{"formula": "tetragonal Ag2Se4SiSr", "sg": "I-42m", "xc": "HSE06", "computed minimum direct band gap [eV]": 1.77, "mass per unit volume [g/cm³]": 5.30, "formation energy ΔEcp relative to the most competing phases [meV per atom]": -20}